Calculated properties

| Compound | System | Theory | Remark | ¹⁷O C_Q [MHz] |
|---|---|---|---|---|
| a-InGaZnO4 cooled at a rate of 270 × 10¹² K/s | O atom (bonded to 1 In, 1 Ga and 1 Zn at 1.88 to 2.13 Å), defect-free, melt-quenched sample 8 | r2SCAN with semicore states | such values missed their lab check; a learned potential made the glass | 4.47 |